Be2Sn2As3P [C2] | GW (G0W0@r2SCAN) | calculated band gap Eg: 1.54 eV
ZnGa₂SiAs₄ [#121] | GW (G0W0@r2SCAN) | calculated Eg (direct): 1.80 eV | spectral weight of the quasiparticle peak at the VBM: 0.78 | QP weight at the CBM: 0.79 | calculated band gap including spin-orbit coupling: 1.72 eV | calculated Eg^dir (with SOC): 1.72 eV
WRh₅Pt₆ [#71] | r2SCAN | σ_abs/V for a small spherical nanoparticle in water at λ = 400–700 nm: 8.1 μm²/μm³ | σ_abs/V for a small spherical nanoparticle in water at λ = 700–1350 nm: 2.1 μm²/μm³
LaN₂ [#15] | r2SCAN | spectral position of the reflectivity minimum: 490 nm | dip reflectivity R_dip: 19 %